compound & space group & case & theory & remark & result \\
\hline
Ba₈Ca & I4/mmm & - & PBEsol & - & density of states within about 0.2 eV of the Fermi level 1.648 states/eV per atom \\
RbSbTe2 & R3m & (11-20) surface, 8.9 Å film & HSE06 & - & calculated smallest direct gap 1.885 eV \\
Ba2Ca7Se3Te6 & Cm & - & HSE06 & - & hole mass (harmonic mean over directions) 0.389 m_e; energy of mixing from Ca3SeTe2 and Ba3SeTe2 in the P-3m1 structure 34.73 meV/atom \\
Rb2Cu2HfTe4 & C222 & - & PET-OMat-S (machine-learned potential) & - & volume 33 Å³/atom \\
AlSi₂Zr₂ & Immm & - & BEEF-vdW & - & density of states within about 0.2 eV of the Fermi level 0.443 states/eV per atom \\
DyAlO3 & Pnma & (001) surface, 10.3 Å film & SevenNet-0 (machine-learned potential) & - & surface energy 1.4 J/m2 \\
Si₂Ta & P3₁12 & Ge dopant on a Ta site, 1/9 substitution & LDA & doubtful: the average over energy may be far from the value at the Fermi level itself, and can even change the other way & density of states within about 0.4 eV of the Fermi level 0.305 states/eV per atom \\
UReB3 & P63/mmc & Hf substituting for U, 1 in 6 & PET-OMat-S (machine-learned potential) & - & substitution energy 0.0 eV \\
CoAgCu & C2/m & - & MACE-MPA-0 (machine-learned potential) & without LO-TO splitting & highest zone-center phonon frequency 214 cm-1 \\
MgZn2S3 & Imm2 & (010) surface, 17.4 Å film & LDA & doubtful: it includes the strain energy of another functional's geometry & surface energy 0.7 J/m2 \\
AsSb₃Se₆ & P2₁/m & - & PET-OMat-S+D3(BJ) (machine-learned potential) & without LO-TO splitting & highest zone-center phonon frequency 239 cm-1 \\
orthorhombic CuGeO3 & Pmma & Ni substituting for Cu, 1 in 6 & rVV10 & not the ground state & net spin moment of the cell 6.963 μB; largest spin moment on one atom 1.602 μB \\